First-principles data

NbO in Pm-3m, No. 221, antimony on the niobium site, 8.33% Sb doping
functional: LAK
density of states within about 0.4 eV of the Fermi energy: 0.329 states/eV per atom

LiCo6P4 in P-6m2, No. 187, tellurium on the phosphorus site (9-fold site), 12.5% Te doping
functional: WC
density of states within about 0.4 eV of the Fermi energy: 0.639 states/eV per atom